First-principles data

r2SCAN+rVV10 predicts that S3 Sn1 Zr1 (space group No. 62) has an electrons per atom (filled shells, Zr 4d) of 2.6, an electrons per atom (filled shells, Sn 5s) of 1.8, a band centre from the valence band top (filled shells, Sn 5s) of -5.10 eV, an electrons per atom (filled shells, Sn 5p) of 1.7, an electrons per atom (filled shells, S 3p) of 4.6 and a band centre from the valence band top (filled shells, S 3p) of -2.71 eV.